Relaxed structures from a DFT study of these cases:
- the reaction Ti* + 4 F* → Ti vacancy + TiF4(g) at a top Ti atom (originally bonded to 4 O and 2 F) on fluorinated anatase TiO2(101), with 10.3 F per nm²
- the reaction Ti* + 4 F* + 3 HI(g) → Ti vacancy + TiFI3(g) + 3 HF(g) at a top Ti atom (originally bonded to 4 O and 2 F) on fluorinated anatase TiO2(101), with 10.3 F per nm²
- the reaction Ti* + 4 F* + 3 SiI4(g) → Ti vacancy + TiFI3(g) + 3 SiFI3(g) at a top Ti atom (originally bonded to 4 O and 2 F) on fluorinated anatase TiO2(101), with 10.3 F per nm²
- a top Ti atom (originally bonded to 4 O and 2 F) carrying 2 I (the surface has 2 F fewer) on fluorinated anatase TiO2(101), with 10.3 F per nm²

They can include metastable forms and reference structures, such as a clean host or a free molecule. Learned potentials proposed many of the starting structures, and made any amorphous part.

A molecule (1 F, 3 I and 1 Ti atoms), relaxed in r2SCAN+rVV10:
5
pbc="F F F"
Ti -0.023 -0.134 0.065
F -0.283 -1.682 0.815
I -0.042 1.673 1.859
I -1.883 0.297 -1.619
I 2.231 -0.154 -1.12
